Simulation summary

* K2HBr in P4/mmm: DFT-PBE (remark: doubtful: the cell and its end members may not have kept one structure) alloy formation enthalpy from the Fm-3m parent compounds KBr and KH 66.39 meV per atom